Calculated properties

crystal & symmetry & system & method & result \\
\hline
NiAl2 & Immm & - & DFT-HSE06 & computed bandgap energy 0.00 eV \\
ZrCo4Pd & F-43m & - & DFT-r2SCAN & DOS near E$_F$ (about ±0.4 eV) 1.023 states/eV per atom; spin polarization around the Fermi energy -63.05 %; largest atomic spin magnetic moment 1.819 μB \\
stannite SnZnAg$_2$S$_4$ & - & $\mathrm{As_{Sn}}$, substituted fraction x = 1/4 & DFT-r2SCAN & lattice constant a 5.469 angstrom; unit cell dimension c 12.15 angstrom; mean dopant–neighbour distance over the 4 closest atoms 2.354 angstrom; volume change per atom -0.877 % \\
Hg$_2$Zn$_2$Cd$_2$S$_3$Se$_3$ & Cm, #8 & - & SOGGA11-X & E$_{onset}$ (α = 10 μm⁻¹) 3.644 eV; R(589 nm) 16.30 %; index of refraction at 589 nm 2.354; Im(ñ) at 589 nm 0.000; index of refraction at 193 nm 2.398; Im(ñ) at 193 nm 1.046 \\
RuCo$_2$Al intermetallic & - & (110) film, approx. thickness 8 Å, Pt instead of the outermost Al & HSEsol & computed bandgap energy 0.00 eV \\
Hf2Ti2GeSi7 & C2 & - & DFT-r2SCAN & lattice constant a 8.739 angstrom; b 8.487 angstrom; unit cell dimension c 4.937 angstrom \\
Sc$_3$RuAl$_3$Sn$_2$ intermetallic & P-62m, #189 & (10-10) slab, 12.0 Å slab & r2SCAN+rVV10 & computed bandgap energy 0.00 eV \\
RbPS3 & Immm & - & SevenNet-l3i5+D3(BJ) (machine-learned potential) & atomic volume 26.6 Å^3/atom \\
AlFe$_2$B$_2$ MAB phase & - & $\mathrm{Mn_{Fe}}$, substituted fraction x = 1/10 & DFT-PBEsol & lattice constant a 2.889 angstrom; b 10.99 angstrom; unit cell dimension c 2.798 angstrom; mean dopant–neighbour distance over the 6 closest atoms 2.118 angstrom; volume change per atom 0.079 % \\
PtSTe & C2/m, #12 & neutral $\mathrm{Pt_{S}}$, 36-atom supercell & r2SCAN+D3(BJ) & DOS near E$_F$ (about ±0.4 eV) 0.211 states/eV per atom \\
yttrium silver sulfide (YAgS$_2$) & C2/m, #12 & (001) slab, 12.2 Å slab & HISS+SOC & computed bandgap energy 2.14 eV \\
ruthenium gallium boride (Ru$_2$GaB) & P2$_1$/m, #11 & $\mathrm{Si_{Ga}}$, substituted fraction x = 1/8 & DFT-r2SCAN & DOS near E$_F$ (about ±0.4 eV) 0.394 states/eV per atom \\
A15 RhNb$_3$ & - & $\mathrm{Zr_{Nb}}$, substituted fraction x = 1/24 & DFT-PBEsol & DOS near E$_F$ (about ±0.4 eV) 0.891 states/eV per atom \\
HfGeO4 & C2/c & N substituting for O, 1 in 16 & DFT-r2SCAN & cell spin magnetic moment 1 μB; largest atomic spin magnetic moment 0.574 μB \\
RhCoNi$_2$Ag$_2$ intermetallic & P1, #1 & - & HSE12s & computed bandgap energy 0.00 eV \\
Ba2Pt3AuGa4 & P-4m2 & Ir substituting for Pt (4-fold site), 1 in 12 & DFT-HSE06 & substitutional energy 1.10 eV \\